First-principles data

We ran the learned potential PET-MAD, at its own relaxed structure and not DFT's on hexagonal Rb-Th-Au compound RbThAu4 (space group P6/mmm, hexagonal) and found that its MLIP-relaxed volume is 27.76 Å^3/atom, its formation energy from a machine learning potential at its own optimized geometries is -0.578 eV atom⁻¹ and its ΔE_MLIP vs. competing phases (all phases MLIP-relaxed) is 8 meV atom⁻¹.